DFT results

## ilmenite-type sodium manganese trichloride, temperature: 300
Boltzmann equation in the hybrid HSE06 results
remark: without scattering by spins
mean lattice thermal conductivity at 300 K by the Boltzmann equation in HSE06: 1.13 W/(m K)
lattice thermal conductivity in its worst direction at 300 K by the Boltzmann equation in HSE06: 0.91 W/(m K)
ratio of the best direction's lattice thermal conductivity to the worst's at 300 K by the Boltzmann equation in HSE06: 1.36

## MgTiN2 in P2/c, temperature: 300
Boltzmann equation in the hybrid HSE06 results
mean lattice thermal conductivity at 300 K by the Boltzmann equation in HSE06: 6.84 W/(m K)
lattice thermal conductivity in its worst direction at 300 K by the Boltzmann equation in HSE06: 4.50 W/(m K)
ratio of the best direction's lattice thermal conductivity to the worst's at 300 K by the Boltzmann equation in HSE06: 1.82
mean width of the phonons, as a share of their frequency, at 300 K by the Boltzmann equation in HSE06: 4.57 %
share of the lattice thermal conductivity that is tunnelling between modes at 300 K by the Boltzmann equation in HSE06: 10.32 %

## VAlO<sub>3</sub> in R-3, No. 148, temperature: 300
Boltzmann equation in the hybrid HSE06 results
remark: without scattering by spins
mean lattice thermal conductivity at 300 K by the Boltzmann equation in HSE06: 21.60 W/(m K)
lattice thermal conductivity in its worst direction at 300 K by the Boltzmann equation in HSE06: 21.02 W/(m K)
ratio of the best direction's lattice thermal conductivity to the worst's at 300 K by the Boltzmann equation in HSE06: 1.08

## Y<sub>2</sub>SiSe in I4<sub>1</sub>/amd, No. 141, temperature: 300
Boltzmann equation in the hybrid HSE06 results
remark: without scattering by electrons; metallic, and in good metals electrons carry most of the heat; the lattice part leaves out scattering by electrons, so may be too high
mean lattice thermal conductivity at 300 K by the Boltzmann equation in HSE06: 20.76 W/(m K)
lattice thermal conductivity in its worst direction at 300 K by the Boltzmann equation in HSE06: 18.06 W/(m K)
ratio of the best direction's lattice thermal conductivity to the worst's at 300 K by the Boltzmann equation in HSE06: 1.22